Task: estimate the scalar-relativistic LDA result for an isolated pair of neutral P and Ru atoms (lowest electronic state found, relative to the separate atoms) (remark: not checked against measurements).
Answer: energy relative to the separated atoms at R = 1.8 Å -4.581 eV and energy relative to the separated atoms at R = 2 Å -5.151 eV

Q: What does DFT (PBEsol) give for N at the coincidence interface of Mo(110) with Ru(0001) (one solute atom per 1.05 nm², matched at 15:16 surface cells, rotated by 24.7°, Ru strained by 3% and 0.9%) (remark: not checked against measurements; an idealized interface, with no sites tried inside the Ru)?
A: The segregation energy at the most stable site, relative to an interstitial site in bulk Mo (negative = favorable segregation) is -0.83 eV.

Q: What does LDA on r2SCAN+rVV10 geometries give for a capacitor stack at 0 V (film: wurtzite GaN (0001), both electrodes: Zr (0001)) (8 cation planes thick, hcp Zr strained to fit the film, single domain) (remark: not checked against measurements; an electrode reconstructed; an interface reacted)?
A: The E_⊥ in the film (normal to the film plane, negative if opposing P) is 6.5 MV/cm.

Task: estimate the ωB97M-V//ωB97X-D3(BJ) result for the gas-phase dissociation InMe2(OH2)⁻ (in loosely held pieces) → InMe(OH2) + CH3⁻ (remark: not checked against measurements).
Answer: ΔE of dissociation at 0 K 2.47 eV

Q: What does r2SCAN+rVV10 give for yttrium- and scandium-doped Pca2_1 HfO2 with the two dopants on 3.12% and 3.12% of the cation sites respectively and 1.56% of the O sites vacant for charge compensation (stress-free, one quasi-random Hf30YScO63 cell)?
A: The cell volume per cation is 33.34 Å3 and the mean anion polar displacement (fluorite reference) is 0.272 angstrom.

Task: estimate the ωB97X-D3(BJ) result for gaseous CF4 (name: carbon tetrafluoride).
Answer: central atom–ligand distance d(C–F) 1.324 angstrom and F–C–F angle 109 deg

Q: What does rev-vdW-DF2//r2SCAN+rVV10 give for the ligand transfer O* + NbF5 → O-NbF4* + F*, which hands F to a top Mo atom (originally bonded to 6 O) on unmodified α-MoO3(010) surface (1.29 nm² cell) (remark: not checked against measurements; the slab may be too thin)?
A: The ΔE_ads before reaction (negative if bound) is -0.49 eV, the reaction energy ΔE_r from the isolated reactants to the product is 0.19 eV and the ΔE (separated reactants → product, best site) is 0.06 eV.

Task: estimate the HSE06 on r2SCAN geometries result for an O atom (bonded to 1 Ga and 3 Zn; 3.21 Å from the defect) at interstitial H (charge -1; as H on metal; nearest metals Zn at 1.5 Å, In at 2.0 Å, In at 3.3 Å, Zn at 3.6 Å and In at 3.7 Å) in a-InGaZnO (In:Ga:Zn = 1:1:2) (remark: such values missed their lab check; a learned potential made the glass; usually not the lowest form at this charge; includes a lasting rearrangement of the glass; the sign means little, as η is near 1).
Answer: NQCC C_Q for ¹⁷O -2.04 MHz

Q: What does ωB97X-D3(BJ) give for the product complex of the gas-phase protolysis Mo(CH2CHCH2)Cp(CO)2 + HCOOH → Mo(CH2CHCH2)(HCOO)(CO)2 + CpH (singlet)?
A: The distance between the H and C atoms that become bonded in the reaction is 1.10 angstrom and the Mayer bond order of the new H–C bond made by the reaction is 0.93.

Task: estimate the r2SCAN+rVV10 result for w-Al0.926Ca0.037Si0.037N with a 180° domain wall on (10-10) (the zigzag inversion boundary IDB*, one random arrangement of 216 sites).
Answer: single-domain lattice constant a 3.123 angstrom and c-axis length of the single-domain crystal 4.990 angstrom

Task: estimate the optB88-vdW//rev-vdW-DF2 result for the reaction CH* → C* + H* on Al/Sc-terminated Al3Sc(111) precovered with 13.8 Al per nm² (1.16 nm² cell) (remark: the same calculation in rev-vdW-DF2 missed its lab check on clean surfaces' barriers).
Answer: E_a from the adsorbed reactant 1.54 eV, activation barrier for the back reaction starting from separately adsorbed products 0.86 eV and TS energy shift, covered minus clean surface, gas-referenced -0.56 eV

Task: estimate the transition-state theory on ωB97M-V//r2SCAN+rVV10 result for tetrakis(ethylmethylamido)hafnium adsorbed on a full inhibitor layer of aniline (bound by aniline + OH* → C6H6N* + H2O; 4.2 per nm²), less one molecule per cell, on amorphous HfO2 with 6.7 OH per 100 Å² of surface (1.19 nm² cell) (remark: not checked against measurements; crowded by its periodic images; one patch of a glass that a learned potential made; with estimated vibrations).
Answer: k_B T² d ln k_des/dT for molecular desorption at 250 °C 1.05 eV, log10[k_des,mol (s⁻¹)] at 150 °C 7.9, log10[k_des,mol (s⁻¹)] at 250 °C 10.3 and log10[k_des,mol (s⁻¹)] at 350 °C 11.9

Q: What does r2SCAN meta-GGA give for the 14 Ga atoms in a-InGaZnO (In:Ga:Zn = 3:1:1) (defect-free, quenched sample 2) (remark: not checked against measurements; a learned potential made the glass)?
A: The σ of the initial-state Ga 1s CLS over atoms is 0.14 eV, the minimum initial-state ΔBE(Ga 1s) referenced to the average BE is -0.26 eV and the largest upward shift of the Ga 1s core-level binding energy from its site-averaged value (initial-state model) is 0.24 eV.

Task: estimate the optB88-vdW//rev-vdW-DF2 result for Cu(111) with adsorbed CH3NCO (remark: the same calculation in rev-vdW-DF2 missed its lab check).
Answer: E_ads (negative if bound) -0.42 eV and ΔE_f [CH4(g)/NH3(g)/H2O(g)/H2(g) reference] 3.16 eV

Task: estimate the HSE06 ΔSCF on r2SCAN+rVV10 geometries result for a B atom (bonded to 3 Cl, and to O of the surface) of intact adsorbed BCl3 on bare MgO(100) (coverage 0.71 per nm²) (remark: its lab check passed, but had no case like this; a bond of the surface opens).
Answer: E_B(B 1s) (adsorbate-free surface E_vac = 0, calibrated to one experimental line) 197.28 eV

Task: estimate the ωB97X-D3(BJ) result for gaseous AlCl2(NMe3) (name: dichloro(trimethylamine)aluminium).
Answer: Hirshfeld charge on Al 0.22 e, Hirshfeld net atomic charge on each chlorine -0.27 e, Hirshfeld charge on the trimethylamine ligand 0.31 e, Hirshfeld N_α − N_β for the Al atom 0.74, per-atom Cl Hirshfeld spin population 0.07 and Hirshfeld spin population on the trimethylamine ligand 0.11